First-principles data

DFT-r2SCAN predicts that Mg substituting for Ti at the (113) twin boundary in C54 TiSi2 (most stable site, one solute atom per 0.72 nm², with a the shortest axis and c the longest) has a smallest Mg-Si spacing around the Mg solute of 2.60 angstrom, a smallest Mg-Ti spacing around the Mg solute of 3.15 angstrom, a Bader charge of solute Mg of 1.59 e and a V_Voronoi of the Mg solute of 17.3 Å³.